Calculated properties

According to EAM (force field), Ni3PtCo2 in R-3m, #166 (remark: without LO-TO splitting) has a maximum zone-center phonon frequency (no LO-TO splitting) of 307 1/cm.
At the PET-OMat-S (machine-learned potential) level, CoCu in Pm-3m (remark: without LO-TO splitting) shows a maximum zone-center phonon frequency (no LO-TO splitting) of 266 1/cm.
According to PET-OMat-S (machine-learned potential), HfSc6GeN in F-43m, #216 (remark: without LO-TO splitting) has a maximum zone-center phonon frequency (no LO-TO splitting) of 443 1/cm.
According to PET-OMat-S (machine-learned potential), Al2Co3Pt3 in Pmmm, #47 (remark: without LO-TO splitting) has a maximum zone-center phonon frequency (no LO-TO splitting) of 328 1/cm.
At the PET-OMat-S (machine-learned potential) level, CaNbB4 in P6/mmm (remark: without LO-TO splitting) shows a maximum zone-center phonon frequency (no LO-TO splitting) of 750 1/cm.
At the PET-OMat-S (machine-learned potential) level, Ni2Au4VTa in C222, #21 (remark: without LO-TO splitting) shows a maximum zone-center phonon frequency (no LO-TO splitting) of 202 1/cm.
According to BLYP, MgHg3S4 in P-43m (remark: without LO-TO splitting) has a maximum zone-center phonon frequency (no LO-TO splitting) of 292 1/cm.
At the r²SCAN level, Zn2CoMn in I4/mmm, #139 (remark: without LO-TO splitting) shows a maximum zone-center phonon frequency (no LO-TO splitting) of 260 1/cm.
According to EAM (force field), Fe7Pt in P4/mmm (remark: without LO-TO splitting) has a maximum zone-center phonon frequency (no LO-TO splitting) of 325 1/cm.
According to SG4, Ac2NOCl in P3m1, #156 (remark: without LO-TO splitting) has a maximum zone-center phonon frequency (no LO-TO splitting) of 489 1/cm.
At the PET-OMat-S (machine-learned potential) level, ZrSiC2 in P63mc (remark: without LO-TO splitting) shows a maximum zone-center phonon frequency (no LO-TO splitting) of 775 1/cm.
At the HISS level, Sn2CuAg2 in I4/mmm, #139 (remark: without LO-TO splitting) shows a maximum zone-center phonon frequency (no LO-TO splitting) of 166 1/cm.
According to optB88-vdW, CuIrRuNb in Pmmm, #47 (remark: without LO-TO splitting) has a maximum zone-center phonon frequency (no LO-TO splitting) of 215 1/cm.
According to PBEsol, VRbN2 in Fd-3m, #227 (remark: without LO-TO splitting) has a maximum zone-center phonon frequency (no LO-TO splitting) of 1072 1/cm.
At the PBEsol level, Mn2GeSe4 in I-42m, #121 (remark: without LO-TO splitting) shows a maximum zone-center phonon frequency (no LO-TO splitting) of 256 1/cm.
At the r²SCAN level, HfBe2 in P6/mmm, #191 (+0.75% [11-20] uniaxial strain) (remark: without LO-TO splitting) shows a maximum zone-center phonon frequency (no LO-TO splitting) of 632 1/cm.